Calculated properties

[PBE0-D3(BJ)/SMD//B3LYP-D4] the aqueous cleavage of the Si-N bond of Si(NH2)2(OH)-NHSiH3 (a cluster model of silicon nitride) by HF2⁻ with NH4⁺, 3 further explicit waters, etchant at 1 mol/L, its parts already together, associative path (remark: this method missed its lab check): Gibbs energy ΔG at 25 °C of the third intermediate (an adduct) referenced to infinitely separated reactants = -40.2 kJ mol⁻¹, fourth transition-state free energy with respect to infinitely separated reactants (hydrogen transfer, 25 °C) = -21.6 kJ mol⁻¹, ΔG for forming the fourth intermediate, an adduct, from the isolated reactants at 25 °C = -19.7 kJ mol⁻¹, Gibbs free energy of TS5 (H transfer) relative to the separated reactants at 25 °C = -11.5 kJ mol⁻¹, G_rel of the 5th intermediate (adduct, T = 25 °C, referenced to separated reactants) = -11.5 kJ mol⁻¹, G(TS6, Si-N breaking) − G(separated reactants) at 25 °C = 0.6 kJ mol⁻¹
[optB88-vdW//rev-vdW-DF2] Zn(C₂H₅)₂* → Zn(C₂H₅)* + C₂H₅* on Rh(111) (remark: the same calculation in rev-vdW-DF2 missed its lab check; it probably has a faster way to split; no saddle, as the path falls straight to the products; a reactant or product has no intact minimum): maximum energy along the proposed reaction path, relative to the gas-phase reactant = -1.44 eV
[HSE06 on r²SCAN geometries] amorphous oxide of Ga and Zn in the atomic ratio 2:1, O atom (bonded to 1 Ga and 2 Zn; 3.25 Å from the defect) at an O vacancy (charge +2; the missing O was bonded to 1 Ga and 2 Zn; nearest metals Ga at 1.9 Å, Zn at 2.9 Å, Ga at 2.9 Å, Zn at 3.0 Å and Zn at 3.1 Å) (remark: such values missed their lab check; a learned potential made the glass): nuclear quadrupole coupling constant C_Q of ¹⁷O = 3.95 MHz
[r2SCAN] Si (elemental silicon), Ta_{Si} (remark: may be far off, from a poor partition): Q_Bader(Ta), q = +1 = 0.90 e, Q_Bader(Ta), q = 0 = 0.92 e, Q_Bader(Ta), q = -1 = 0.85 e
[PBEsol on r²SCAN geometries] bare Pt(111) slab, one impact of a neutral 6.8 eV Xe atom, incidence angle 45° from the surface normal, impact parameters 1.63 and 1.95 Å to two top-layer Pt atoms, slab at 0 K, at peak force on the projectile (remark: not checked against measurements; one trajectory, not a mean): E_pot relative to the resting slab plus the isolated projectile = 2.06 eV
[transition-state theory on rev-vdW-DF2//r²SCAN+rVV10] bare copper(111), reaction Hf(NEtMe)4 → Hf(NEtMe)3* + NEtMe* (Hf(NEtMe)4 = tetrakis(ethylmethylamido)hafnium) at a full inhibitor layer of butylphosphonic acid (bound by BuPO3H2 → PC4H10O3* + ½ H2; 5.4 per nm²), less one molecule per cell,, 10 Pa gas pressure, 1.48 nm² cell (remark: not checked against measurements; a surface atom is drawn up, over an unknown barrier; from a constrained structure, not a true saddle; the final products' energy is unknown; the inhibitors move aside, over an unknown barrier; the reference layer relaxed to a lower form; with estimated vibrations): log10(net TOF / s⁻¹) at 150 °C, without competing reactions = -43.4, log10(net TOF / s⁻¹) at 250 °C, without competing reactions = -36.2, log10(net TOF / s⁻¹) at 350 °C, without competing reactions = -31.3
[harmonic transition-state theory on optB88-vdW//rev-vdW-DF2] reaction Mo(PhEt)2* → Mo(cyclo[C(CHCH3)CHCHCHCHCH])(PhEt)* + H* on Mo(110) precovered with 4.6 O per nm², 1.75 nm² cell, PhEt: ethylbenzene (remark: the same calculation in rev-vdW-DF2 missed its lab check on clean surfaces' barriers; any barrier to entering the layer is left out; may be too fast, as any rise to the separated fragments isn't counted): log10 γ (reaction probability per gas-phase collision with the surface, no blocking by the layer, 300 °C) = 0.0
[r2SCAN] SiO2 on Si(110), Si dangling bond (backed by three Si, a centre of the Pb family) near the interface, 0.9 Å into the Si from interface 1, total charge 0, reaction: Si• + H2 → Si-H + H (remark: one path at one site in one model; the released atom ends up bonded, not free; the same calculation in HSE06 missed its lab check): forward reaction barrier = 0.98 eV, reverse activation energy = 0.88 eV, reaction energy = 0.10 eV
[r²SCAN+rVV10 on rescaled rev-vdW-DF2 geometries] substitutional I at the Al site 4.2 Å below the Al/Ni-terminated NiAl(110) surface (remark: the same calculation in rev-vdW-DF2 missed its lab check on pure metals): substitutional formation energy E_f (μ_I from gaseous HI minus 1/2 H₂, μ_Al from bulk solid Al) = 5.17 eV
[DD-PBE0 on HSE06 geometries] 4H-carborundum, nearest-neighbor V_{C}–Si_{C} pair, 4H polytype, charge -1, spin 1/2, on the quasi-cubic site of C and the quasi-cubic site of C, about C1 symmetry, nucleus: Si with 4 C at 1.89 to 1.90 Å, 6.07 Å from the atom with the most spin: integrated spin magnetization in the atom's Voronoi volume = 0.021 electrons
[PBEsol] Ruddlesden-Popper-type Ca₃Zr₂O₇, (001) film at -2% biaxial strain, space group Cmc21, the ideal Ruddlesden-Popper cell's axes a ≤ b (remark: the same calculation in r2SCAN+rVV10 missed its lab check; r2SCAN+rVV10 missed a lab check of how strain shifts anatase's soft mode): soft TO mode frequency for E ∥ a = 90 cm-1, soft-mode wavenumber along b = 90 cm-1, frequency of the soft mode polarized along c = 79 cm-1, Δε_soft/ε_ion along a = 0.19, relative contribution of the soft mode to the lattice dielectric constant along b = 0.19, fractional soft-mode contribution to ε_ion along c = 0.44
[ωB97M-V//ωB97X-D3(BJ)] gas-phase dissociation AlMe3(PH3)⁺ → AlMe2(PH3) + CH3⁺ (remark: not checked against measurements): ΔE of dissociation at 0 K = 5.21 eV
[r2SCAN] ordered Ga₀.₁₂₅Al₀.₈₇₅N (No. 8), Y_{Ga}, alloy with ordered site occupancies: Q_Bader(Y), q = 0 = 1.97 e
[r2SCAN] GaAs (gallium monoarsenide) (No. 216), ordered alloy formed by replacing 1 out of every 8 Ga atoms with B, charge-neutral Ga₇BAs₈ cell with F-43m symmetry, sheared on the (111) plane in the [11-2] direction, remaining stresses relaxed to zero: τ_true at shear strain γ = 21% = 5.89 GPa, τ_true at shear strain γ = 24.5% = 6.26 GPa, τ_true at shear strain γ = 28% = 6.48 GPa, τ_true at shear strain γ = 31.5% = 6.52 GPa, τ_true at shear strain γ = 35% = 6.47 GPa, τ_true at shear strain γ = 38.5% = 6.43 GPa
[r²SCAN on r²SCAN+rVV10 geometries] O(2×2)/Ru(0001) surface with hcp-site O at 1/4 ML coverage, O atom (bonded to H and C; donating an H bond to O) of intact adsorbed hexafluoroacetylacetone (enol), surface coverage 0.99 nm⁻²: atoms-in-molecules (AIM) charge on O in the ground state = -1.18 e, Bader charge on core-ionised O, counting the hole's positive charge = -0.75 e, ΔN_Bader of the adsorbate (core-hole state minus ground state, overestimates charge transfer) = 0.62
[rev-vdW-DF2] conversion of adsorbed IrCl₃ and adsorbed aluminum into adsorbed IrCl₂ and adsorbed AlCl on Ir(111): TS Ir···Cl distance (bond cleavage) = 2.35 Å, d_TS(Cl-Al), forming bond = 3.25 Å, modulus of the imaginary harmonic frequency of the transition structure on a rigid slab = 43 cm-1, net adsorbate charge at the transition state from Bader analysis = 0.60 e
[r²SCAN+rVV10] Pca2_1 ZrO₂ (011) slab in vacuum (8 cation layers), polarization along c, 1 F⁻ adsorbed on the positive surface and 1 O replaced by F on the negative surface per 38 Å² cell (remark: not checked against measurements): average net cation charge from Bader analysis in cation layer 1, counted from the face with positive bound charge = 2.65 e, average net cation charge from Bader analysis in cation layer 2, counted from the face with positive bound charge = 2.66 e, average net cation charge from Bader analysis in cation layer 3, counted from the face with positive bound charge = 2.68 e, average net cation charge from Bader analysis in cation layer 4, counted from the face with positive bound charge = 2.67 e, average net cation charge from Bader analysis in cation layer 5, counted from the face with positive bound charge = 2.68 e, average net cation charge from Bader analysis in cation layer 6, counted from the face with positive bound charge = 2.68 e
[r2SCAN] amorphous InGaZnO4, Zn atom (bonded to 4 O; to 5 O without the defect; 2.48 Å from the defect) at an O vacancy (charge 0; the missing O was bonded to 3 In and 1 Zn; nearest metals In at 1.5 Å, In at 2.0 Å, In at 2.4 Å, Zn at 2.5 Å and Zn at 3.1 Å) (remark: such values missed their lab check; a learned potential made the glass): electric quadrupole interaction constant C_Q(⁶⁷Zn) = 22.9 MHz, electric-field-gradient (EFG) asymmetry η = 0.69
[r²SCAN+rVV10] Cu₂O(100) surface bearing 5.6 bridging OH groups per nm², representing the native oxide of copper, tetrakis(dimethylamido)hafnium adsorbed on a full inhibitor layer of aniline (bound by aniline + OH* → C6H6N* + H2O; 4.2 per nm²), 1.43 nm² supercell: nearest-neighbour distance from the molecule's Hf to inhibitor H = 3.34 Å, elevation of the precursor's Hf above the highest non-hydrogen atom of the undisturbed layer = 3.2 Å, net Bader charge of the adsorbed molecule = 0.01 e
[scalar-relativistic r²SCAN] Zr–Mo pair (neutral atoms, isolated), lowest state found, impact parameter b = 0, vs. E_cm (remark: not checked against measurements): classical turning point at 1000 eV = 0.661 Å, classical turning point at 3000 eV = 0.4704 Å
[rev-vdW-DF2] formation of SiI₂* and I* from adsorbed SiI₃ on (010)-oriented ScSi with Sc/Si surface termination (Miller indices for c < a < b) (remark: this method missed its lab check; the program warned about an electronic state; the saddle is mainly another motion than the bond's breaking; a reactant or product has no intact minimum; further bonds break past the saddle): E_TS − E_IS, with the adsorbed reactant as initial state = 0.26 eV
[PBE0-D3(BJ)/SMD//B3LYP-D4] HF₂⁻-induced splitting of Si(OH)₃-OSiH₃ (SiO₂ model cluster) at its Si–O bond under aqueous conditions, 1 further explicit water, etchant at 1 mol/L, associative path (remark: this method missed its lab check; with so few waters the separated reactants lie too high, so the etchant seems too reactive): G_rel of the reactant complex (RC) at 25 °C, with the infinitely separated reactants set to zero = 4.7 kJ mol⁻¹, Gibbs free energy of the first transition state (Si-F bond formation) relative to the separated reactants at 25 °C = 43.1 kJ mol⁻¹, Gibbs free energy of the intermediate (adduct) relative to the separated reactants at 25 °C = 28.1 kJ mol⁻¹, ΔG‡ of the second TS (Si–O scission with H transfer, 25 °C) measured from the separated reactants = 44.3 kJ mol⁻¹, Gibbs free energy of the product complex relative to the separated reactants at 25 °C = 7.6 kJ mol⁻¹
[r²SCAN-D4//ωB97X-D3(BJ)] gaseous PtCl3, name: platinum trichloride (remark: not checked against measurements): vertical ionisation energy (VIE) = 9.90 eV, ionization energy (adiabatic) = 9.65 eV, vertical electron affinity = 3.65 eV, adiabatic electron affinity E_ea = 3.82 eV, negative-ion vertical detachment energy = 3.90 eV
[optB88-vdW//r²SCAN+rVV10] amorphous SiO2 with 4.1 OH per nm², reaction [C2F3O2]* + MoCl5 → Cl* + [C2F3O2]MoCl4 at a full inhibitor layer of CF3COOH (bound by CF3COOH + OH* → C2O2F3* + H2O; 3.4 per nm²), 1.45 nm² cell (remark: not checked against measurements; one patch of a glass that a learned potential made; the slab has a lower form): E_TS relative to the separated reactants = 0.90 eV, barrier height measured from the adsorbed state = 1.65 eV, final-state energy with products adsorbed, relative to reactants at infinite separation = -0.24 eV, E(separated products) − E(separated reactants) = 0.35 eV
[DD-RSH-CAM] tetragonal magnesium difluoride, Sb_{Mg}: highest stable charge state = 3 e, lower end of the stable charge-state range = -5 e
[ωB97X-D3(BJ)] MoBr₄ + SiH₄ → Mo(SiH₃)Br₃ + HBr (silylation, gas phase): r(Mo–Br) of the reacting bond in the first reactant = 2.36 Å, BO_Mayer(Mo–Br) of the reacting bond in reactant 1 = 1.17, Hirshfeld charge of Mo in the first reactant = 0.49 e, H–Si bond length (reacting bond, second reactant) = 1.48 Å, Mayer bond index for the H-Si bond that reacts in the second reactant = 0.96
[r2SCAN] α-quartz GeO2 (P3121), Fe on Ge's site: unpaired electron number in the q = +2 state = 2, unpaired electron number in the q = +1 state = 3, unpaired electron number in the q = 0 state = 4, unpaired electron number in the q = -1 state = 5, on-site magnetic moment of Fe in the +2 charge state, integrated over the PAW sphere = 1.41 μB, on-site magnetic moment of Fe in the +1 charge state, integrated over the PAW sphere = 2.37 μB
[RPBE on r²SCAN geometries] TaN (tantalum(III) nitride) (No. 187), Ru diffusion via vacancies, occupying the Ta lattice site, associated with a missing Ta atom (remark: not checked against measurements; activation energies built on it missed their lab check): E_m in the (001) plane = 3.59 eV, upper bound on the 3D migration barrier = 4.43 eV, peak energy of the highest impurity–vacancy exchange step, measured from the most strongly bound impurity–vacancy pair = 3.19 eV
[r2SCAN] an O vacancy near the interface of amorphous SiO2 on amorphous InGaZnO4, 3.1 Å into the amorphous InGaZnO4 from interface 2, total charge 0, reaction: the O vacancy + H2 → 2 H on its cations (remark: one path at one site in one model; an end point may not be fully relaxed; the path dips below its start; the path dips below its end; the reactants have a lower arrangement; not checked against measurements): reaction energy = -0.90 eV
[detailed balance with unit sticking on rev-vdW-DF2] adsorbed SiCl₄ on the Si-terminated (011) facet of IrSi (axes chosen so that b < a < c) (remark: this method missed its lab check on binding energies): log₁₀ of the desorption rate coefficient in s⁻¹ at 200 °C = 11.6, log₁₀ of the desorption rate coefficient in s⁻¹ at 300 °C = 12.3, log₁₀ of the desorption rate coefficient in s⁻¹ at 400 °C = 12.6
[LAK on r²SCAN geometries] amorphous In-Ga-Zn oxide (In:Ga:Zn = 2:1:3), In atom (bonded to 5 O; to 6 O without the defect; 3.67 Å from the defect) at an O vacancy (charge +2; the missing O was bonded to 1 In and 2 Zn; nearest metals Zn at 2.2 Å, Zn at 2.3 Å, In at 2.4 Å, Zn at 3.1 Å and In at 3.1 Å) (remark: such values missed their lab check, which had only other elements; a learned potential made the glass): ¹¹⁵In C_Q = -165 MHz
[r2SCAN] amorphous In-Ga-Zn-O (In:Ga:Zn = 1:2:1), O atom (neighbours Ga at 1.85 Å (which has 3 O), Ga at 1.91 Å (4 O), Ga at 2.04 Å (5 O); 2.05 Å from the defect) at an O vacancy holding one H (charge 0; as H on metal; the missing O was bonded to 2 Ga and 1 Zn; nearest metals Ga at 1.6 Å, Zn at 2.1 Å, Ga at 2.3 Å, Ga at 3.1 Å and Zn at 3.1 Å) (remark: not checked against measurements; a learned potential made the glass; this form is never the stable one in HSE06): Fermi contact coupling A_iso of ¹⁷O = -35.2 MHz, oxygen-17 principal hyperfine parameter A of smallest magnitude = -26.3 MHz, ¹⁷O hyperfine coupling A_yy (intermediate-magnitude principal value) = -26.8 MHz, ¹⁷O hyperfine coupling A_zz (largest-magnitude principal value) = -52.5 MHz